Formula	Symmetry	Case	Method	Remark	Result
MgNb2Rh3	P4/mmm	-	r2SCAN	-	density of states within about 0.2 eV of the Fermi level 0.839 states/eV per atom; Drude plasma energy (mean over directions) 5.823 eV; Drude plasma energy (in the basal plane) 6.136 eV; Drude plasma energy (along c) 5.139 eV; resistivity times mean free path, ρλ (mean over directions) 7.878 10⁻¹⁶ Ω m²; resistivity times mean free path, ρλ (in the basal plane) 7.021 10⁻¹⁶ Ω m²
rhombohedral ordered Ge0.25Si0.75	R-3	-	PBEsol	-	density of states within about 0.2 eV of the Fermi level 0.140 states/eV per atom
tetragonal Ga2NSc4	I4/mmm	-	PBEsol	-	density of states within about 0.2 eV of the Fermi level 0.601 states/eV per atom; shear modulus (Hill average) 34.52 GPa; Young's modulus (Hill average) 92.13 GPa; elastic constant C11 202.6 GPa; elastic constant C12 35.99 GPa; elastic constant C13 52.44 GPa
Ti2PtIrCu2Al2	P-4m2	-	LDA	doubtful: the average over energy may be far from the value at the Fermi level itself, and can even change the other way	density of states within about 0.2 eV of the Fermi level 0.636 states/eV per atom
tetragonal NiPtTiZn	I-4m2	-2.25% uniaxial strain along [100], other dimensions held	vdW-DF-cx	doubtful: the average over energy may be far from the value at the Fermi level itself, and can even change the other way	density of states within about 0.2 eV of the Fermi level 0.608 states/eV per atom
tetragonal AlW	P4/nmm	-	PBEsol	-	density of states within about 0.2 eV of the Fermi level 0.475 states/eV per atom; mean Fermi velocity 4.554 10⁵ m/s
hexagonal Rh3W	P6_3/mmc	-	r2SCAN+SOC	-	density of states within about 0.2 eV of the Fermi level 0.738 states/eV per atom
cubic AlTiZr2	Fm-3m	-	SCAN+rVV10	-	density of states within about 0.2 eV of the Fermi level 0.725 states/eV per atom; mean Fermi velocity 3.114 10⁵ m/s; spin polarisation near the Fermi level -25.50 %; largest spin moment on one atom 1.473 μB
monoclinic AgAlInMg	Cm	-	HSE06	-	density of states within about 0.2 eV of the Fermi level 0.228 states/eV per atom; mean Fermi velocity 11.51 10⁵ m/s
eta-Hf3N2	R-3m	at 4.5 GPa	revTPSS	-	density of states within about 0.2 eV of the Fermi level 0.307 states/eV per atom
HfV3C2N2	P3m1	-	SCAN	-	density of states within about 0.2 eV of the Fermi level 0.669 states/eV per atom
orthorhombic Al3Ir	Cmcm	-	LDA	-	density of states within about 0.2 eV of the Fermi level 0.220 states/eV per atom